Calculated properties

formula  system  functional  remark  lower limit of log10 of the uptake-rate ratio Cu(111)/HfO2 at 150 °C  lower limit of log10 of the uptake-rate ratio Cu(111)/HfO2 at 250 °C  lower limit of log10 of the uptake-rate ratio Cu(111)/HfO2 at 350 °C  upper bound on log10 of the uptake-rate ratio, Cu(111) to HfO2, at 150 °C  upper bound on log10 of the uptake-rate ratio, Cu(111) to HfO2, at 250 °C  upper bound on log10 of the uptake-rate ratio, Cu(111) to HfO2, at 350 °C
clean Cu(111) vs. amorphous HfO2 with 6.7 OH/nm²  initial uptake of trichloro(cyclopentadienyl)hafnium with no inhibitor, precursor gas at 10 Pa  transition-state theory on r2SCAN+rVV10 (no better than guessing on published processes)  this method missed its lab check on sticking probabilities; first steps on ideal surfaces, not a film's selectivity; one patch of a glass that a learned potential made; the limits are for a further step that takes 1 s or no time; this approach missed its lab check on selectivity; uptake on HfO2 may be too high  -2.9  -5.7  -7.6  0.0  0.0  0.0